trigonal Ru2Ni5Ge2Si2 (P3m1), Mn_Ni (next to 1 Ge, 3 Ni, 6 Ru and 4 Si), 1 in 15 by HSE06 hybrid DFT => density of states within about 0.4 eV of the Fermi level 0.277 states/eV per atom, spin polarisation near the Fermi level -11.03 %, net spin moment of the cell 6.206 μB, largest spin moment on one atom 3.845 μB